Computed values

compound & symmetry & system & functional & remark & base-10 logarithm of the number of vacancies per host atom needed to bind half of the nitrogen atoms at 100 °C & base-10 logarithm of the number of vacancies per host atom needed to bind half of the nitrogen atoms at 400 °C & base-10 logarithm of the number of vacancies per host atom needed to bind half of the nitrogen atoms at 800 °C \\
\hline
molybdenum silicide Mo3Si & Pm-3n, #223 & nitrogen trapped by the molybdenum vacancy & r2SCAN+rVV10 on rescaled r2SCAN geometries & not checked against measurements & -25.5 & -14.3 & -9.2 \\